Simulation summary

rhombohedral indium gallium zinc oxide (space group R3m), In-site Sr / DD-RSH-CAM (remark: further charges may be stable) / emission linewidth at room temperature for electron capture by the 0 charge state: 0.65 eV